Computed values

L12-ordered AgCu3 (+2% equibiaxial strain in (001), other strain components zero) was studied in PET-OMat-S (machine-learned potential), where its strain energy Es equals 7.880 meV/atom and its avg. in-plane stress (+ = tension) equals 4.588 GPa.
Within PET-OMAD-S (machine-learned potential), Hf2NbTa2C5 (space group Imm2) (+2.25% shear strain between [100] and [001]) is found to have a strain energy Es of 4.395 meV/atom and a stress in shear of 5.496 GPa.